{"compound": "AlF3 in amorphous form", "system": "reaction Al(CO)* + 3 F* → Al vacancy + AlF3(CO)(g) at a top Al atom (originally bonded to 5 F), simulation cell with a 1.39 nm² cross-section parallel to the surface", "method": "ωB97M-V//r2SCAN+rVV10", "remark": "not checked against measurements; a state may be metastable; one site of one small amorphous model", "desorption energy of the etch product [eV]": 3.60}
{"compound": "Cl-covered monoclinic HfO2(-111), 9.2 Cl atoms/nm²", "system": "reaction Hf(CF3COO)* + 3 Cl* → Hf vacancy + HfCl3(CF3COO)(g) at a top Hf atom (originally bonded to 4 O and 3 Cl), simulation cell with a 1.31 nm² cross-section parallel to the surface", "method": "RPBE//r2SCAN+rVV10", "remark": "not checked against measurements; includes the strain of a crowded layer; may include a rearrangement of the surface", "desorption energy of the etch product [eV]": -0.16}
{"compound": "β-ZrF4(-111)", "system": "reaction Zr(OCH3)3* + F* → Zr vacancy + ZrF(OCH3)3(g) at a top Zr atom (originally bonded to 6 F), 1.80 nm² cell", "method": "RPBE//r2SCAN+rVV10", "remark": "not checked against measurements; a state may be metastable", "desorption energy of the etch product [eV]": 0.26}
{"compound": "β-ZrF4(100) + 1 ZrF4 unit", "system": "reaction Zr(tfac)3* + F* → ZrF(tfac)3(g) (tfac = trifluoroacetylacetonate) at the added Zr atom (originally bonded to 6 F), simulation cell with a 1.54 nm² cross-section parallel to the surface", "method": "ωB97M-V//r2SCAN+rVV10", "remark": "not checked against measurements; crowded by its periodic images", "desorption energy of the etch product [eV]": 3.07}